bare TiN(100), MoCl5 adsorbed on a full inhibitor layer of ethanethiol (bound by EtSH → C2H5S* + ½ H2; 5.0 per nm²), less one molecule per cell,, 1.78 nm² cell; r²SCAN+rVV10; shortest distance from the molecule's Mo to an inhibitor's S: 2.57 Å; shortest distance from the molecule's Cl to the surface's Ti: 2.41 Å; height of the precursor's Mo above the undisturbed layer's top heavy atom: -0.6 Å; net Bader charge of the adsorbed molecule: -1.20 e